Calculated properties

At the LAK on r²SCAN geometries level, an O atom (bonded to 1 In and 2 Zn; 3.92 Å from the defect) at interstitial H (charge -1; as a hydroxyl; nearest metals Zn at 2.3 Å, In at 2.6 Å, In at 2.7 Å, In at 2.8 Å and Ga at 2.9 Å) in low-density non-crystalline InGaZnO4 (mass density 4.75 g/cm³) (remark: such values missed their lab check; a learned potential made the glass; metals trap two of the electrons, and in HSE06 such forms are almost never as stable as charge +1; includes a lasting rearrangement of the glass) shows a ¹⁷O C_Q of 5.26 MHz.